Simulation summary

OsOCl$_2$ (Immm, #71), two-dimensional (2D) nanosheet, 2 layers
functional: rVV10
cleavage energy: 0.38 J/m2

SnPb$_4$Te$_5$ (I4/mmm, #139)
functional: r²SCAN
hole mass (harmonic mean over directions): 0.133 m_e

Ni4Zn (I4/m), (110) surface, 11.7 Å film
functional: GGA-PBEsol
calculated band gap: 0.00 eV

Au$_2$PdHf (Pmmn, #59), neutral gold vacancy, 32-atom cell
functional: r²SCAN+rVV10+SOC
density of states within about 0.4 eV of the Fermi level: 0.409 states/eV per atom